DFT results

amorphous Ge15As11Se55S19; r2SCAN+rVV10 (remark: a learned potential made the glass); cv (harmonic, 500 K) 0.353 J/g·K; cv (harmonic, 600 K) 0.356 J/g·K
non-crystalline Ge₀.₄Te₀.₃₇Sb₀.₂₃; r2SCAN+rVV10 (remark: a learned potential made the glass); cv (harmonic, 100 K) 0.185 J/g·K; cv (harmonic, 150 K) 0.211 J/g·K; cv (harmonic, 200 K) 0.222 J/g·K; cv (harmonic, 250 K) 0.228 J/g·K; cv (harmonic, 300 K) 0.231 J/g·K; cv (harmonic, 400 K) 0.235 J/g·K